When the etch step (*O)3SiF + H(g) → (*O)2SiHF + *O• (H• breaking the Si-O back bond, from the Si side) on α-cristobalite SiO2(101) with 4.9 F per nm² (1.63 nm² cell) is calculated with r2SCAN+rVV10 (remark: this method missed its lab check on barriers; a lower path may exist; semilocal DFT tends to lower or remove radicals' barriers; the saddle may be that of another motion), the activation barrier relative to the adsorbed reactants is 1.86 eV and the overall energy barrier (largest rise from any state to a later one) is 1.86 eV.
When the etch step (*N)SiF3 + HF(g) + HF(g) → *NH + HF(g) + SiF4(g) (HF breaking the last Si-N back bond, with a second HF as the proton's relay; once the site has reacted with 2 HF) on amorphous Si3N4 surface bearing 4.3 fluorine atoms and 4.3 NH groups per square nanometer (Si center with bond distances of 1.57, 1.57 and 1.58 Å to F and 1.68 Å to N before reaction, 1.68 Å bond cleaved, 1.16 nm² simulation cell) is calculated with RPBE//r2SCAN+rVV10 (remark: r2SCAN+rVV10 missed its lab check on barriers; a higher saddle may lie on the way; a proton is already shared or passed in the adsorbed state; its edge-sharing tetrahedra may be unusually reactive; one patch of a glass that a learned potential made; one site of one small amorphous model; the reference surface relaxed to a lower form; the surface is metastable, as it has a lower form), the activation barrier relative to the adsorbed reactants is 1.43 eV.
We ran HSE06-D3(BJ)//r2SCAN+rVV10 on the reaction F* + H* → HF(g) (recombinative desorption) at two top atoms that face each other across a trough (Ge-F and Ge-H) on H-covered Si(110) surface, apart from the reacting sites (surface cell area 1.25 nm²) (remark: r2SCAN+rVV10 missed its lab check on barriers) and found that its activation energy E_a is 1.86 eV, its E_b,rev referenced to the adsorbed products is 0.05 eV and its max(E_j − E_i) over all states i and later states j of the reaction path, including the desorbed state is 1.99 eV.
When the reaction WF6 → WF5* + F* (dissociative adsorption) on Ge(100)-p(2×2) with tilted dimers and no adsorbates (surface cell area 1.28 nm²) is calculated with RPBE//r2SCAN+rVV10 (remark: r2SCAN+rVV10 missed its lab check on barriers; a lower path may exist; the saddle covers only part of the step), the activation barrier relative to the adsorbed state is -0.24 eV, the transition state energy with respect to the isolated reactants is 0.69 eV, the activation energy of the reverse step, largest rise from a minimum to a saddle is 0.34 eV and the overall energy barrier (largest rise from any state to a later one) is 0.77 eV.
When the reaction I* + H* → HI(g) (recombinative desorption) at the two atoms of one dimer (Si-I and Si-H) on otherwise saturated Cl/Si(001)-(2×1) surface (2.36 nm² surface cell) is calculated with r2SCAN+rVV10 (remark: this method missed its lab check on barriers; the saddle may be that of another motion), the E_a is 2.46 eV, the reverse activation barrier E_a,r with respect to the adsorbed products is 0.10 eV and the overall barrier E_b (biggest climb from any state to a downstream state, up to and including desorption) is 3.11 eV.